Simulation summary

According to transition-state theory on optB88-vdW//r²SCAN+rVV10, the reaction HfI4 → HfI3* + I* at a full inhibitor layer of trimethoxy(propyl)silane (bound by Si(nPr)(OMe)3 → SiC6H15O3* + ½ H2; 1.9 per nm²), less one molecule per cell, on bare Ru(0001) (1.57 nm² cell, gas at 10 Pa) (remark: not checked against measurements; an unconfirmed saddle; with estimated vibrations) has an activation energy for reaction out of the adsorbed state from the Arrhenius equation at 250 °C of 0.26 eV, a log10 k_fwd (k_fwd in s⁻¹, adsorbed reactant) at 250 °C of 10.6, a log10 k_r (reverse reaction, k_r in s⁻¹) at 250 °C of 12.4 and a log10 of the site-normalized forward reaction rate in s⁻¹ at 250 °C, treating the reaction as irreversible of 3.9.
At the transition-state theory on HSE06-D3(BJ)//r²SCAN+rVV10 level, the reaction N-H* + HfCp(NMe2)3 → N-Hf(C5H5)(NMe2)2* + HNMe2 (HfCp(NMe2)3 = (cyclopentadienyl)tris(dimethylamido)hafnium) at a full inhibitor layer of hexafluoroacetylacetone (enol) (bound by Hhfac + NH2* → C5HO2F6* + NH3; 1.7 per nm²) on amorphous Si3N4 with surface densities of 4.3 NH2 and 4.3 NH per nm² (supercell area 1.16 nm², p_gas = 10 Pa) (remark: not checked against measurements; an unconfirmed saddle; its edge-sharing tetrahedra may be unusually reactive; one patch of a glass that a learned potential made; the slab has a lower form; with estimated vibrations) shows an activation energy for reaction out of the adsorbed state from the Arrhenius equation at 250 °C of 1.91 eV, a log10 k_fwd (k_fwd in s⁻¹, adsorbed reactant) at 250 °C of -7.4 and a log10 of the reactive sticking coefficient at 250 °C of -24.3.
According to transition-state theory on r²SCAN+rVV10, the reaction O-H* + SiH3Cl → O-SiH3* + HCl on amorphous SiO2 surface with an OH density of 4.1 nm⁻² (supercell area 1.45 nm², p_gas = 10 Pa) (remark: this method missed its lab check on sticking probabilities; one patch of a glass that a learned potential made; the adsorbed and transition states count from slightly different forms of the surface; the reference surface relaxed to a lower form; the slab has a lower form) has an activation energy for reaction out of the adsorbed state from the Arrhenius equation at 250 °C of 0.96 eV, a log10(A / s⁻¹) for the reaction from the adsorbed state at 250 °C of 11.3 and a log10 k_fwd (k_fwd in s⁻¹, adsorbed reactant) at 250 °C of 2.1.
At the transition-state theory on rev-vdW-DF2//r²SCAN+rVV10 level, the reaction MoOCl4 → MoOCl3* + Cl* at a full inhibitor layer of pyridine (bound by pyridine → C5H4N* + ½ H2; 4.6 per nm²) on clean molybdenum (110) surface (supercell area 1.54 nm², p_gas = 10 Pa) (remark: not checked against measurements; a higher saddle may lie on the way; each molecule is taken to wait as the bound ion; from a constrained structure, not a true saddle; the adsorbed precursor is ionized, so this holds only at about one per cell; the top may be a constrained point on the way into the layer; with estimated vibrations) shows an activation energy for reaction out of the adsorbed state from the Arrhenius equation at 400 °C of 2.13 eV, a log10 k_fwd (k_fwd in s⁻¹, adsorbed reactant) at 400 °C of -3.8 and a log10 of the site-normalized forward reaction rate in s⁻¹ at 400 °C, treating the reaction as irreversible of -3.8.